Calculations on surface decomposition of CH$_3$O* to HCHO* + H* on the Al termination of RuAl(100) with RPBE//rev-vdW-DF2 (remark: a structure isn't fully relaxed) yield an E$_a$ from the adsorbed reactant of 1.39 eV.
With transition-state theory on RPBE//r²SCAN+rVV10, we obtain for the etch step (*Si)SiF3 + HF(g) → *SiH + SiF4(g) (HF breaking the last Si-Si back bond; once the site has reacted with 2 F2) on Si(111) with one F on each top Si atom (1.15 nm² slab cell) (remark: r2SCAN+rVV10 missed its lab check on barriers; a lower path may exist; an adsorbed atom starts beneath the surface) a log10 of the rate per vacant site in s⁻¹ for barrier crossing from the gas phase, 1 Torr and 25 °C of -25.5, a log10 of the rate per vacant site in s⁻¹ for barrier crossing from the gas phase, 1 Torr and 250 °C of -13.4 and a log10 of the rate per vacant site in s⁻¹ for barrier crossing from the gas phase, 1 Torr and 600 °C of -6.9.
Calculations on BF$_3$ on amorphous SiO$_2$ with 4.1 Si-CH$_3$ groups/nm² (coverage 0.69 per nm², reacted: split into BCH3F2 (with CH3 from the surface, unbound) and F (on Si), 1 B-F bond opened) with r²SCAN+rVV10 (remark: not checked against measurements; one small patch, and a learned potential made the glass; other products may be lower) yield a reactive adsorption energy relative to the gas-phase molecule (negative = exothermic) of -0.86 eV.
With PBEsol ΔSCF on r²SCAN+rVV10 geometries, we obtain for a Si atom (bonded to 3 H and N; one of 2 alike) of intact adsorbed trisilylamine on bare α-Al2O3(0001) (coverage 0.73 per nm²) (remark: not checked against measurements; at best metastable, as a reacted form is lower) a Si 2p3/2 core-level shift with respect to gaseous SiH$_3$(NSi$_2$H$_6$) (its Si bound to 3 H and N) of -0.86 eV.
Calculations on Co on the In site in In$_3$AlAs$_4$ (P$\bar{4}$3m) (ordered alloy, chemical potentials referenced to the elemental phases) with rev-vdW-DF2 with HSE06 band edges (remark: not checked against measurements) yield a defect formation energy at mid-gap of 1.68 eV and a stable charge state q at midgap E$_F$ of -1 e.
With rev-vdW-DF2, we obtain for MoOF$_2$/Mo(111) a ΔE$_{ZPE}$,ads of 0.04 eV, an adsorbate net charge from Bader charge analysis of -1.53 e, a work function change upon adsorption at one adsorbate per 1.2 nm² of 0.41 eV and a highest unscaled harmonic adsorbate frequency ω$_{max}$ of 530 cm^-1.
With harmonic transition-state theory on RPBE//rev-vdW-DF2, we obtain for the reaction Ti(C2H5)I3* → TiI3* + C2H5* on Al-terminated γ-TiAl(110) (remark: may include the slab's own magnetism) a log10 of the forward rate constant in s⁻¹ at 200 °C of 9.6, a log10 of the forward rate constant in s⁻¹ at 300 °C of 10.3, a log10 of the forward rate constant in s⁻¹ at 400 °C of 10.7 and a log10 of the site-normalized backward rate constant in s⁻¹ at unit coverages, 300 °C of 7.5.
Calculations on polar orthorhombic (Pca21) Hf0.5Zr0.5O2 with Pb on 3.12% of the cation sites and compensating vacancies on 1.56% of the O sites (stress-free, one quasi-random Zr16Hf15PbO63 cell) with r²SCAN+rVV10 (remark: not checked against measurements) yield a mean optical dielectric constant of 4.96.
Calculations on the gas-phase dissociative ionization e⁻ + GeCl2(NEtMe) → GeCl2⁺ + NEtMe + 2 e⁻ with B2GP-PLYP-D3(BJ)//ωB97X-D3(BJ) (remark: not checked against measurements) yield a thermochemical onset at 0 K of 11.38 eV.
Calculations on an In atom (neighbours O at 2.07, 2.08, 2.14, 2.17, 2.28 and 2.35 Å; nearest metal Zn at 2.90 Å; 3.81 Å from the defect) at interstitial H (charge 0; as H on metal; nearest metals Zn at 1.8 Å, In at 2.2 Å, In at 3.0 Å, Zn at 3.1 Å and Zn at 3.3 Å) in a-InGaZnO$_4$ at a low density of 5.53 g/cm³ with r2SCAN (remark: a learned potential made the glass; the structure isn't a minimum in HSE06; this method's Ga and In couplings were 30 to 70% too small in two measured radicals; the isotropic part lacks core polarization; this form is never the stable one in HSE06) yield a ¹¹⁵In isotropic hyperfine coupling constant of -61.0 MHz, a smallest-magnitude principal value of the ¹¹⁵In hyperfine tensor of -59.3 MHz, a principal hyperfine parameter A$_{ii}$ of ¹¹⁵In (second largest in magnitude) of -61.5 MHz and a ¹¹⁵In A-tensor principal value (largest by absolute value) of -62.1 MHz.
Calculations on the Mo interstitial in monoclinic HfO$_2$ (P2$_1$/c) (total spin moment of 1 μB in the +3 charge state and 2 μB in the +2 charge state, with a metastable structure in the +3 charge state) with HISS (remark: such values missed their lab check) yield a photon energy of vertical emission on electron capture at charge +3, if radiative of 2.46 eV and an E$_{abs}$ for electron photoemission to the conduction band from q = +2 (vertical) of 4.52 eV.
Calculations on HCO(ads) → CO(ads) + H(ads) on ε-TaN(10$\bar{1}$1) (N termination) with rev-vdW-DF2 (remark: the saddle has no imaginary mode on a rigid slab; the barrier may be too low, as DFT didn't follow the whole path) yield a C–H distance in the transition state, breaking bond of 1.92 angstrom, a net adsorbate charge at the transition state from Bader analysis of -0.97 e and an E$_{ZPE}$(TS) − E$_{ZPE}$(IS) of -0.14 eV.
Calculations on the reaction Ru(C6H6)(chd) → Ru(C6H6)* + chd (Ru(C6H6)(chd) = (benzene)(1,3-cyclohexadiene)ruthenium) on amorphous Ta2O5 with 4.7 OH per nm² (1.27 nm² cell, gas at 10 Pa) with transition-state theory on optB88-vdW//r²SCAN+rVV10 (remark: r2SCAN+rVV10 missed its lab check on sticking probabilities; a lower path may exist; one patch of a glass that a learned potential made; the saddle may be that of another motion; the slab has a lower form; with estimated vibrations) yield a log10 of the forward rate constant from the adsorbed state (s⁻¹) at 250 °C of -8.2.
With transition-state theory on rev-vdW-DF2//r²SCAN+rVV10, we obtain for the reaction Hf(NMe2)4 → C8H23HfN4* + H* (by C-H scission; Hf(NMe2)4 = tetrakis(dimethylamido)hafnium) at a full inhibitor layer of HCOOH (bound by HCOOH → CHO2* + ½ H2; 7.4 per nm²) on bare (110) face of tungsten (A = 1.48 nm², P = 10 Pa) (remark: not checked against measurements; assumes that the H is carried off; the inhibitors move aside, over an unknown barrier; with estimated vibrations) a log₁₀ of the net reaction rate per surface site (s⁻¹) at 150 °C, side reactions ignored of -8.9, a log₁₀ of the net reaction rate per surface site (s⁻¹) at 250 °C, side reactions ignored of -8.5 and a log₁₀ of the net reaction rate per surface site (s⁻¹) at 350 °C, side reactions ignored of -8.2.
Calculations on GaN (space group P63mc) doped with 1.2×10²¹ cm⁻³ Si (2.78% of the N sublattice) (regularly spaced neutral dopants, constrained to the pristine r2SCAN cell, no SO coupling) with LAK on r²SCAN geometries (remark: not checked against measurements; the valence band edge is ill-defined) yield a calculated mean energy of the lowest majority-spin impurity band in the gap (above the valence band edge) of 0.39 eV, a calculated bottom of the lowest majority-spin impurity band in the gap (above the valence band edge) of 0.16 eV, a calculated top of the lowest majority-spin impurity band in the gap (above the valence band edge) of 0.59 eV, an occupation of the lowest majority-spin impurity-derived band between the VBM and CBM of 100 %, a share on Si of the lowest majority-spin impurity band in the gap of 23 % and a share on Si's neighbors of the lowest majority-spin impurity band in the gap of 28 %.
Calculations on an O atom (neighbours Zn at 1.90 Å (which has 4 O), Zn at 1.92 Å (4 O), Zn at 1.93 Å (4 O), In at 2.25 Å (5 O); 2.66 Å from the defect) at interstitial H (charge -1; as H on metal; nearest metals In at 1.8 Å, Ga at 2.2 Å, Zn at 2.3 Å, In at 3.1 Å and In at 3.3 Å) in amorphous InGaZnO_x (In/Ga/Zn molar ratio 3/1/2) with r²SCAN ΔSCF (remark: not checked against measurements; a learned potential made the glass; usually not the lowest form at this charge; without the cell's charged background, about 0.2 eV higher per unit of positive charge) yield an O 1s binding energy relative to the average for oxygen in the defect-free film of -0.25 eV.
With LDA on r²SCAN geometries, we obtain for slip by 1/3[-12-10] on (10-10) in InN (P63mc) (between atomic planes 2.04 Å apart, under 2% compressive biaxial strain in the plane) (remark: not checked against measurements) an unstable stacking fault energy γ$_{usf}$ with relaxation only normal to the slip plane of 1270 mJ/m².
With PBEsol on r²SCAN geometries, we obtain for Al on the N site in Nb$_4$N$_3$ (I4/mmm) (energetically preferred site among the inequivalent ones) (remark: not checked against measurements) an Al impurity formation energy, referenced to bulk Al and N$_2$ of 7.58 eV.
Calculations on the dissociation of adsorbed CH$_3$CH$_2$OH into adsorbed CH$_3$CHOH and H on Cl-precovered Rh(111) (6.0 Cl atoms per nm²) (slab cell with a surface area of 1.01 nm²) with r²SCAN+rVV10//rev-vdW-DF2 (remark: the same calculation in rev-vdW-DF2 missed its lab check on clean surfaces' barriers; any barrier to entering the layer is left out; the slab's lower magnetic state isn't used) yield an E$_{TS}$ − E(gas-phase reactant) of -0.23 eV.
With r²SCAN-D4//ωB97X-D3(BJ), we obtain for the gas-phase dissociation Ga(SiCl3)Cl2 → Ga(SiCl3)Cl + Cl (remark: not checked against measurements) a dissociation energy at 0 K of 4.16 eV.
Calculations on the reaction SiClCH3* → SiCH3* + Cl* on Ru(0001) with r²SCAN+rVV10//rev-vdW-DF2 (remark: the same calculation in rev-vdW-DF2 missed its lab check) yield an E$_a$ from the adsorbed reactant of 0.02 eV.
Calculations on a N-on-Ga antisite in hexagonal GaN (total magnetization (μB): 1 for q = -1, 2 for q = -2) with HSE06 (remark: the spin is unsure) yield a ΔQ in the one-dimensional configuration coordinate diagram (-1/-2) of 1.63 amu^½ Å and a largest shift in atomic position between the relaxed -1 and -2 charge states of 0.14 angstrom.
Calculations on the second transition state in the aqueous cleavage of the Si-C bond of Si(OH)3-CH2SiH3 (a cluster model of SiC or SiCO) by HF2⁻ (3 further explicit waters, etchant at 1 mol/L, associative path; at this point: Si-C breaks and 3 H transfers) with ωB97M-V/SMD//B3LYP-D4 yield a Wiberg index of the scissile Si–C bond to the leaving group of 0.14, an intrinsic atomic orbital (IAO) charge on the Si center of 1.96 e and a net atomic charge of the leaving C from IAO population analysis of -1.23 e.
With rev-vdW-DF2, we obtain for CH$_3$CO(ads) → CH$_3$C(ads) + O(ads) on the Ir(211) surface (remark: not checked against measurements) a reaction energy at infinite separation of the adsorbed species of -0.32 eV.